Computed values

formula & case & method & remark & vacuum level (VL) shift due to the adsorbate, referenced to the adsorbate-free surface [eV] \\
\hline
dried amorphous SiO$_{2}$ substrate with exposed, strained silicon sites and 1.4 × 10¹⁴ free OH groups per cm² & reacted Hf(NEtMe)4 (split into C6H16HfN2 (on O and Si) and 2 × C3H8N (on Si)), coverage = 0.69/nm2 & r2SCAN on r2SCAN+rVV10 geometries & one small patch, and a learned potential made the glass; the surface is metastable, as it has a lower form; other products may be lower & -0.78 \\
pristine (0001) facet of α-phase Al$_{2}$O$_{3}$ & intact adsorbed Ti(OiPr)4, coverage = 0.73/nm2 & r2SCAN on r2SCAN+rVV10 geometries & - & -0.88 \\
Si(111) surface with each outermost Si atom capped by one H atom & reacted RuO4 (split into Ru (on Si), 2 × OH (with H from the slab, on Si) and 2 × O (on Si)), coverage = 0.87/nm2 & r2SCAN on r2SCAN+rVV10 geometries & other products may be lower & -0.47 \\
pristine surface of amorphous InGaZnO$_{4}$ & intact adsorbed CF2, coverage = 0.86/nm2 & r2SCAN on r2SCAN+rVV10 geometries & one small patch, and a learned potential made the glass; at best metastable, as a reacted form is lower; a bond of the surface opens & 0.35 \\
β-Si3N4(0001) with 6.0 NH2 and 6.0 NH per nm² & intact adsorbed GaCl3, coverage 0.67 per nm² & r2SCAN on r2SCAN+rVV10 geometries & - & 1.41 \\
bare monoclinic HfO2(-111) & reacted Si2Cl6 (split into Cl4Si2 (on Hf and O) and 2 × Cl (on Hf)), coverage 0.76 per nm² & r2SCAN on r2SCAN+rVV10 geometries & other products may be lower & 0.16 \\